First-principles data

Within HISS, the (100) face of RaBe2P2 (radium beryllium phosphide) (#139) (d_slab = 11.3 Å) is found to have an ionization potential (IP) of 4.35 eV. Within HSE06+D3, a freestanding sheet of Hf2Zr2TiSe10 (hafnium zirconium titanium selenide) (#8) (layer number N = 1) is found to have an ionization potential (IP) of 5.97 eV. The (110) face of CdSbO2Cl (#11) (d_slab = 9.9 Å) was studied in LDA, where its ionization potential (IP) equals 6.63 eV. Within LDA+U, the (110) face of YNiF5 (yttrium nickel fluoride) (#15) (d_slab = 10.1 Å) (remark: not the ground state) is found to have an ionization potential (IP) of 8.51 eV. Within HSE06+D3(BJ), a freestanding sheet of AgPbI3 (silver lead iodide) (#36) (layer number N = 1) is found to have an ionization potential (IP) of 6.91 eV. Within HSE06@PBE, a freestanding sheet of PbSnTe2 (lead tin telluride) (#38) (layer number N = 1) (remark: doubtful) is found to have an ionization potential (IP) of 4.25 eV. Within r²SCAN, the (100) face of La2NBi (#129) (d_slab = 11.9 Å) is found to have an ionization potential (IP) of 2.85 eV. The (010) surface of CsS3 (P-1) (9.1 Å film) was studied in r²SCAN, where its ionization potential (IP) equals 4.35 eV.